Simulation summary

With DFT (r2SCAN), we obtain for monoclinic Hf5Sb (C2/m) an interband contribution to ε2 at 3 eV of 16 and an interband contribution to ε2 at 5 eV of 9.5.
With r2SCAN+U+rVV10, we obtain for monoclinic Mn4SiO4(TeO3)Br2 (P21/m) a hole DOS effective mass of 11 m₀, a 300 K effective density of valence-band states NV of 9e+20 cm⁻³ and a splitting between the top valence band and the next same-spin band of 0.00 eV.
With r2SCAN+rVV10, we obtain for trigonal Mg2Ga2Se2S3 (P-3m1) an average Mg Bader charge of 1.71 e, an average Ga Bader charge of 1.15 e, an average Se Bader charge of -0.74 e and an average S Bader charge of -1.42 e.
Calculations on tetragonal Y2GeWO8 (I-4) with DFT (r2SCAN) yield a mean Bader basin volume V_Bader of Y of 11.8 Å3, a mean Bader basin volume V_Bader of Ge of 7.2 Å3, a mean Bader basin volume V_Bader of W of 9.5 Å3 and a mean Bader basin volume V_Bader of O of 12.9 Å3.
Calculations on cubic CoAl12 (Im-3) with DFT (r2SCAN) yield a Re(ε) at 633 nm of -32 and an ε″(633 nm) of 44.
Calculations on tetragonal Sc2NiGa8 (P4/mmm) with DFT (r2SCAN) yield a mean Bader basin volume V_Bader of Sc of 11.1 Å3, a mean Bader basin volume V_Bader of Ni of 13.7 Å3 and a mean Bader basin volume V_Bader of Ga of 17.9 Å3.
With r2SCAN+U+rVV10, we obtain for Rb2Fe2Br7 (P1) a mean atomic volume of 34 A^3/atom.
Calculations on BaPd3Sb (Imma) with DFT (r2SCAN) yield a Re(ε) at 633 nm of -0.43 and an ε″(633 nm) of 17.
With DFT (r2SCAN), we obtain for tetragonal LaTaAsO (P4/nmm) an interband contribution to ε2 at 3 eV of 12 and an interband contribution to ε2 at 5 eV of 9.0.
With DFT (r2SCAN), we obtain for monoclinic Na2MnNpS4 (P2/m) an energy above the ground-state hull of 30 meV per atom, an atomisation energy per atom of 4.25 eV atom⁻¹, a density of 4.52 g/cm3 and a ΔHf (incl. SOC) of -1.556 eV atom⁻¹.
Calculations on orthorhombic Ag5Au2Ge (Pbam) with DFT (r2SCAN) yield a plasma frequency of 5.83 eV, a square root of the mean-square Fermi velocity of 8.88 ×10⁵ m/s, a ρ·λ of 13.6 ×10⁻¹⁶ Ω m², an ωp,min of 5.53 eV, an ωp,max of 6.21 eV and a product of resistivity and electron mean free path along the most favourable axis of 12.6 ×10⁻¹⁶ Ω m².
Calculations on tetragonal V2CrCoIr2Al2 (P-4m2) with DFT (r2SCAN) yield a mean atomic volume of 13 A^3/atom.